Calculated properties

MnIn(BF4)F2 in C2 | r2SCAN+U | Weiss temperature -0.66 K
Sr2CeMnO6 in P21/c | r2SCAN+U | Weiss temperature -39 K